Crystal	Space group	Case	Theory	Remark	Result
IrPd3Y4	P4/mmm	iridium-193 Mössbauer spectra	r2SCAN	-	quadrupole splitting (QS) at the Ir site 0.23 mm/s
Li4O6OsTi	C2	-	r2SCAN	-	Os NQCC (absolute value) 68.3 MHz; maximum osmium nuclear quadrupole resonance (NQR) frequency 38.0 MHz
Dy(HCO2)3 (dysprosium formate)	R3m	-	r2SCAN	-	single-axis rms displacement u_rms (Dy, 298 K) 0.071 Å; single-axis rms displacement u_rms (H, 298 K) 0.195 Å; single-axis rms displacement u_rms (C, 298 K) 0.099 Å; single-axis rms displacement u_rms (O, 298 K) 0.105 Å
tetragonal MnO2(101) on a rhombohedral Bi2Te3(0001) substrate	-	-	r²SCAN+rVV10 with HSE06 band edges	-	valence band discontinuity ΔE_v (positive if higher in MnO2) -1.55 eV; conduction band discontinuity ΔE_c (positive if higher in MnO2) 0.14 eV
YVO4	Cmcm	Cl on O's site, site 8f at 0 0.26 0.06, in the growth that favours it most	r²SCAN with HSE06 band edges	further charges may be stable	formation energy for E_F in the middle of the band gap 0.31 eV
Hf5NiSn3	P63/mcm	-	r2SCAN	-	colour parameter a* -2
MnGa2Se4 (manganese gallium selenide)	P-42m	-	r²SCAN + spin-orbit coupling	-	orbital moment of Mn for c-axis magnetisation 0.009 μB; Mn orbital magnetic moment (spin quantization axis along a) 0.015 μB
Ba3F10Hf	Cmcm	point defect Ba_Hf, growth conditions giving the lowest defect formation energy	r²SCAN with HSE06 band edges	-	formation energy for E_F in the middle of the band gap -1.14 eV
Sc3Fe7Ga2	R-3m	-	r²SCAN + spin-orbit coupling	-	magnetic anisotropy constant K -0.080 MJ/m³; magnetocrystalline anisotropy (MCA) -0.013 meV per magnetic atom
eta-Fe5Si3	-	-	r2SCAN	-	lowest plasmon energy 20.21 eV
KHg2AuCl8	P-1	-	r²SCAN+rVV10	-	Hg NQCC (absolute value) 529 MHz; maximum mercury nuclear quadrupole resonance (NQR) frequency 265 MHz; zz component of the Au electric-field-gradient tensor in its principal axis system -5.85 ×10²¹ V/m²; electric field gradient asymmetry η at the gold nucleus 0.72; Au NQCC (absolute value) 77.4 MHz; maximum gold nuclear quadrupole resonance (NQR) frequency 42.0 MHz
Ga0.75Fe0.25N	F-43m	disordered solid solution	HSE06	-	theoretical bandgap 2.8 eV
CrSe3	P2_1/m	-	r²SCAN + spin-orbit coupling	-	magnetic anisotropy constant K 0.14 MJ/m³; magnetocrystalline anisotropy (MCA) 0.077 meV per magnetic atom
ordered AgIn0.5Al0.5O2	P-3m1	point defect Al_In, in equilibrium with the competing phases the host would decompose into	r²SCAN with HSE06 band edges	Its formation energy is below zero at every Fermi level, so either the crystal takes up this defect in bulk, or a competing phase that would limit it isn't listed	formation energy (charge 0, Fermi level at VBM) -0.64 eV
Co5Ga7Zr	Imm2	-	r²SCAN + spin-orbit coupling	-	magnetic anisotropy constant K 0.34 MJ/m³; magnetocrystalline anisotropy (MCA) 0.075 meV per magnetic atom; anisotropy field 2.0 T; magnetic hardness parameter √(K/(μ₀M_s²)) 1.52; upper bound on (BH)_max 37 kJ/m³
CoPtTaV	Pmmm	-	r2SCAN	-	zz component of the Pt electric-field-gradient tensor in its principal axis system -10.9 ×10²¹ V/m²; electric field gradient asymmetry η at the platinum nucleus 0.21
Ni3Pt13	Amm2	-	r²SCAN + spin-orbit coupling	-	magnetic anisotropy constant K 0.48 MJ/m³; magnetocrystalline anisotropy (MCA) 0.23 meV per magnetic atom; anisotropy field 3.5 T; magnetic hardness parameter √(K/(μ₀M_s²)) 2.29; upper bound on (BH)_max 23 kJ/m³
P63/mmc AuSn(10-11) on Fm-3m MnO(100)	-	-	r²SCAN+rVV10	-	dipole-induced potential shift at the interface 0.80 eV
Ba5IrBi2	Pnma	-	r²SCAN+rVV10	-	zz component of the Ir electric-field-gradient tensor in its principal axis system -29.0 ×10²¹ V/m²; electric field gradient asymmetry η at the iridium nucleus 0.02; Ir NQCC (absolute value) 572 MHz; maximum iridium nuclear quadrupole resonance (NQR) frequency 286 MHz
IrNb6Ta	Cmmm	iridium-193 Mössbauer spectra	r2SCAN	-	quadrupole splitting (QS) at the Ir site -0.15 mm/s; zz component of the Ir electric-field-gradient tensor in its principal axis system -0.87 ×10²¹ V/m²; electric field gradient asymmetry η at the iridium nucleus 0.70
IrNSbSr2	P4/mmm	-	r²SCAN+rVV10	-	VLT (10 nm film) 48 %
CrCuRhSe4	Imma	-	r²SCAN + spin-orbit coupling	-	magnetic anisotropy constant K 0.14 MJ/m³; magnetocrystalline anisotropy (MCA) 0.12 meV per magnetic atom; anisotropy field 1.7 T; magnetic hardness parameter √(K/(μ₀M_s²)) 2.01; upper bound on (BH)_max 8 kJ/m³
Au5Cr	Cmmm	-	r²SCAN + spin-orbit coupling	-	magnetic anisotropy constant K 0.92 MJ/m³; magnetocrystalline anisotropy (MCA) 0.59 meV per magnetic atom
Ba2Si3O8 (dibarium trisilicate)	P2_1	point defect As_Si, 2a (0.15, 0.02, 0.39), allowed μ_i giving the lowest defect ΔH_f	r²SCAN with HSE06 band edges	-	formation energy for E_F in the middle of the band gap 1.05 eV